Simulation summary

r2SCAN+SOC gives Cu2Al2SeS3 [C2, monoclinic] a r²SCAN bandgap including SOC of 2.01 eV.
r2SCAN+SOC predicts that Ca2SiF8 [C2/m] has a r²SCAN bandgap including SOC of 8.20 eV.
r2SCAN+SOC gives C10H16N4Se3 [P21, monoclinic] a r²SCAN bandgap including SOC of 2.41 eV.
r2SCAN+SOC predicts that RbTl2PaF8 [I-4m2] has a r²SCAN bandgap including SOC of 3.52 eV.
r2SCAN+SOC predicts that Na3Ba3BiAs2 [P-62m, hexagonal] has a r²SCAN bandgap including SOC of 0.97 eV.
r2SCAN+SOC predicts that KTaOI4 [C2, monoclinic] has a r²SCAN bandgap including SOC of 1.05 eV.
r2SCAN+SOC predicts that C12H12BrNO5 [P21] has a r²SCAN bandgap including SOC of 2.44 eV.
r2SCAN+SOC predicts that Cu2InBS4 [I-4, tetragonal] has a r²SCAN bandgap including SOC of 1.54 eV.
r2SCAN+SOC gives TaS2Br2 [P-1, triclinic] a r²SCAN bandgap including SOC of 1.66 eV.
r2SCAN+SOC gives TlAuBr2Cl2 [C2/c, monoclinic] a r²SCAN bandgap including SOC of 1.57 eV.
r2SCAN+SOC predicts that C10H12I4N2Pb [P21/c, monoclinic] has a r²SCAN bandgap including SOC of 1.52 eV.
r2SCAN+SOC gives C18H10N4 [C2/c] a r²SCAN bandgap including SOC of 3.27 eV.
r2SCAN+SOC predicts that BaBAsO5 [P3121] has a r²SCAN bandgap including SOC of 4.58 eV.
r2SCAN+SOC gives YAgCr2O8 [I-4] a r²SCAN bandgap including SOC of 1.36 eV.
r2SCAN+SOC gives C4H12N2O10Se2V2 [P21/c, monoclinic] a r²SCAN bandgap including SOC of 3.11 eV.
r2SCAN+SOC gives Ag2AuAsS4 [I-4, tetragonal] a r²SCAN bandgap including SOC of 0.17 eV.